First-principles data

gas-phase dissociative electron attachment e⁻ + NbF5(SMe2) → NbF5⁻ + Me2S by r²SCAN-D4//ωB97X-D3(BJ) (remark: not checked against measurements) -> thermodynamic energy threshold E_thr at 0 K -0.63 eV
the gas-phase dissociative electron attachment e⁻ + Mg(NH2)(NHtBu) → Mg(NH2) + NHtBu⁻ by r²SCAN-D4//ωB97X-D3(BJ) (remark: not checked against measurements) -> thermodynamic energy threshold E_thr at 0 K 2.43 eV
gas-phase ion-pair formation e⁻ + Ti(NMe2)3(OSiH3) → Ti(NMe2)3⁺ + SiH3O⁻ + e⁻ by r²SCAN-D4//ωB97X-D3(BJ) (remark: not checked against measurements) -> thermodynamic energy threshold E_thr at 0 K 7.69 eV
the gas-phase ion-pair formation e⁻ + SiCl3(hfac) → SiCl2(hfac)⁺ + Cl⁻ + e⁻, hfac: hexafluoroacetylacetonato by B2GP-PLYP-D3(BJ)//ωB97X-D3(BJ) (remark: not checked against measurements) -> thermodynamic energy threshold E_thr at 0 K 6.56 eV
the gas-phase dissociative electron attachment e⁻ + Y(OEt)3 → Y(OEt)2⁻ + OEt by PBE0-D3(BJ)//ωB97X-D3(BJ) (remark: not checked against measurements; a structure keeps a stray imaginary mode) -> thermodynamic energy threshold E_thr at 0 K 3.75 eV
the gas-phase dissociative ionization e⁻ + MoCl3(NMe2) → MoCl3⁺ + NMe2 + 2 e⁻ by CCSD(T)//ωB97X-D3(BJ) (remark: not checked against measurements) -> thermodynamic energy threshold E_thr at 0 K 11.96 eV
gas-phase ion-pair formation e⁻ + SiF2(SMe) → SiF2⁻ + SMe⁺ (rearranged) + e⁻ by ωB97M-V//ωB97X-D3(BJ) (remark: not checked against measurements) -> thermodynamic energy threshold E_thr at 0 K 9.11 eV
gas-phase ion-pair formation e⁻ + NbCl5(NHMe2) → NbCl4(NHMe2)⁺ + Cl⁻ + e⁻ by B2GP-PLYP-D3(BJ)//ωB97X-D3(BJ) (remark: not checked against measurements) -> thermodynamic energy threshold E_thr at 0 K 6.58 eV
the gas-phase ion-pair formation e⁻ + ScCp2Br → ScCpBr⁺ + Cp⁻ + e⁻ by ωB97M-V//ωB97X-D3(BJ) (remark: not checked against measurements) -> thermodynamic energy threshold E_thr at 0 K 8.46 eV
gas-phase dissociative electron attachment e⁻ + Ni(OH)(iPr-amd) → Ni(iPr-amd)⁻ (rearranged) + OH, iPr-amd: N,N'-diisopropylacetamidinato by PBE0-D3(BJ)//ωB97X-D3(BJ) (remark: not checked against measurements; lacks the spin-orbit correction) -> thermodynamic energy threshold E_thr at 0 K 3.41 eV
the gas-phase dissociative ionization e⁻ + MgCp(NEt2) → MgCp⁺ + NEt2 + 2 e⁻ by B2GP-PLYP-D3(BJ)//ωB97X-D3(BJ) (remark: not checked against measurements) -> thermodynamic energy threshold E_thr at 0 K 9.61 eV
gas-phase dissociative ionization e⁻ + ZnH(SMe) → ZnH + SMe⁺ (rearranged) + 2 e⁻ by CCSD(T)//ωB97X-D3(BJ) (remark: not checked against measurements) -> thermodynamic energy threshold E_thr at 0 K 11.34 eV
gas-phase ion-pair formation e⁻ + Pd(NH2)(hfac) → Pd(NH2)⁺ + hfac⁻ + e⁻, hfac: hexafluoroacetylacetonato by B2GP-PLYP-D3(BJ)//ωB97X-D3(BJ) (remark: not checked against measurements) -> thermodynamic energy threshold E_thr at 0 K 7.08 eV
gas-phase dissociative electron attachment e⁻ + Fe(allyl)2 → Fe(allyl) + allyl⁻ by CCSD(T)//ωB97X-D3(BJ) (remark: not checked against measurements; some of this molecule's thresholds have a large triples correction; a ground state's spin is unsure) -> thermodynamic energy threshold E_thr at 0 K 2.99 eV
the gas-phase dissociative electron attachment e⁻ + CoCp(CO)(OH2) → Co(CO)(OH2) + Cp⁻ by ωB97M-V//ωB97X-D3(BJ) (remark: not checked against measurements; a ground state's spin is unsure) -> thermodynamic energy threshold E_thr at 0 K 1.28 eV
gas-phase dissociative ionization e⁻ + La(OH)(OEt)2 → La(OH)(OEt)⁺ + OEt + 2 e⁻ by r²SCAN-D4//ωB97X-D3(BJ) (remark: not checked against measurements; a structure keeps a stray imaginary mode) -> thermodynamic energy threshold E_thr at 0 K 9.19 eV
the gas-phase dissociative electron attachment e⁻ + ScCp2H → ScCpH + Cp⁻ by ωB97M-V//ωB97X-D3(BJ) (remark: not checked against measurements) -> thermodynamic energy threshold E_thr at 0 K 2.57 eV
gas-phase dissociative electron attachment e⁻ + HNsBu2 → CH3CHNHCH(CH3)CH2CH3⁻ + C2H5, parent molecule: di-sec-butylamine by CCSD(T)//ωB97X-D3(BJ) (remark: not checked against measurements) -> thermodynamic energy threshold E_thr at 0 K 3.67 eV
gas-phase dissociative ionization e⁻ + Si(OMe)3(acac) → Si(OMe)2(acac) + OCH3⁺ (rearranged) + 2 e⁻, acac: acetylacetonato by B2GP-PLYP-D3(BJ)//ωB97X-D3(BJ) (remark: not checked against measurements) -> thermodynamic energy threshold E_thr at 0 K 10.23 eV
the gas-phase dissociative ionization e⁻ + LaCl2(NEt2) → LaCl2 + NEt2⁺ (rearranged) + 2 e⁻ by CCSD(T)//ωB97X-D3(BJ) (remark: not checked against measurements) -> thermodynamic energy threshold E_thr at 0 K 8.96 eV
gas-phase ion-pair formation e⁻ + TeMe(OtBu) → Te(OtBu)⁺ + CH3⁻ + e⁻ by CCSD(T)//ωB97X-D3(BJ) (remark: not checked against measurements) -> thermodynamic energy threshold E_thr at 0 K 10.11 eV
the gas-phase dissociative ionization e⁻ + TiCp(NMe2) → TiCp + NMe2⁺ (rearranged) + 2 e⁻ by B2GP-PLYP-D3(BJ)//ωB97X-D3(BJ) (remark: not checked against measurements; a ground state's spin is unsure) -> thermodynamic energy threshold E_thr at 0 K 9.43 eV
the gas-phase ion-pair formation e⁻ + BMe2(SiMe3) → BMe(SiMe3)⁺ + CH3⁻ + e⁻ by ωB97M-V//ωB97X-D3(BJ) (remark: not checked against measurements) -> thermodynamic energy threshold E_thr at 0 K 10.08 eV
gas-phase dissociative electron attachment e⁻ + V(NtBu)H3 → V(NtBu)H2⁻ + H by CCSD(T)//ωB97X-D3(BJ) (remark: not checked against measurements; some of this molecule's thresholds have a large triples correction) -> thermodynamic energy threshold E_thr at 0 K 1.05 eV
gas-phase dissociative electron attachment e⁻ + Nb(tBu)Cl4 → Nb(tBu)Cl3⁻ (rearranged) + Cl by B2GP-PLYP-D3(BJ)//ωB97X-D3(BJ) (remark: not checked against measurements) -> thermodynamic energy threshold E_thr at 0 K 1.13 eV
gas-phase ion-pair formation e⁻ + TeMe(SMe) → TeMe⁻ + SMe⁺ (rearranged) + e⁻ by ωB97M-V//ωB97X-D3(BJ) (remark: not checked against measurements) -> thermodynamic energy threshold E_thr at 0 K 8.33 eV
gas-phase ion-pair formation e⁻ + SH(NMe2) → SH⁻ + NMe2⁺ (rearranged) + e⁻ by PBE0-D3(BJ)//ωB97X-D3(BJ) (remark: not checked against measurements) -> thermodynamic energy threshold E_thr at 0 K 6.13 eV
gas-phase ion-pair formation e⁻ + PtCp2 → PtCp⁺ + Cp⁻ + e⁻ by PBE0-D3(BJ)//ωB97X-D3(BJ) (remark: not checked against measurements; a ground state's spin is unsure) -> thermodynamic energy threshold E_thr at 0 K 8.77 eV
gas-phase dissociative electron attachment e⁻ + InCl(OtBu) → In(OtBu) + Cl⁻ by CCSD(T)//ωB97X-D3(BJ) (remark: not checked against measurements) -> thermodynamic energy threshold E_thr at 0 K -1.56 eV
gas-phase dissociative electron attachment e⁻ + BMe2(CH2SiMe3) → BMe2 + CH2SiMe3⁻ by B2GP-PLYP-D3(BJ)//ωB97X-D3(BJ) (remark: not checked against measurements) -> thermodynamic energy threshold E_thr at 0 K 3.64 eV
gas-phase dissociative ionization e⁻ + MnCp(CO)(N2) → MnCp(CO)⁺ + N2 + 2 e⁻ by ωB97M-V//ωB97X-D3(BJ) (remark: not checked against measurements; a ground state's spin is unsure) -> thermodynamic energy threshold E_thr at 0 K 6.25 eV
the gas-phase dissociative ionization e⁻ + LaCl2(OiPr) → LaCl2 + OiPr⁺ (rearranged) + 2 e⁻ by CCSD(T)//ωB97X-D3(BJ) (remark: not checked against measurements) -> thermodynamic energy threshold E_thr at 0 K 10.84 eV